First-principles data

ordered In0.75Ga0.25As0.25Sb0.75 in R3m, no. 160 was studied in GGA-PBEsol (remark: without LO-TO splitting), where its highest optical phonon frequency at Γ equals 206 cm-1.